Simulation summary

According to r²SCAN on HSE06 geometries, a defect pair of a Mg-on-Al substitution and a N-on-O substitution in α-Al2O3 (charge 0, spin 1, about C1 symmetry, nucleus: Al with 5 O at 1.83 to 1.96 Å and 1 N at 1.93 Å, 1.93 Å from the atom with the most spin) has an e²qQ/h of ²⁷Al of -3.74 MHz and an integrated spin magnetization in the atom's Voronoi volume of -0.001 electrons.
At the PBEsol on HSE06 geometries level, a defect pair of a Ge-on-Al substitution and an Al vacancy in wurtzite AlN (charge 0, spin 1, about C1 symmetry, nucleus: Al with 4 N at 1.87 to 1.89 Å, 1.87 Å from the atom with the most spin, the higher in isotropic coupling's size of 2 such) shows an e²qQ/h of ²⁷Al of -3.54 MHz and an integrated spin magnetization in the atom's Voronoi volume of 0.001 electrons.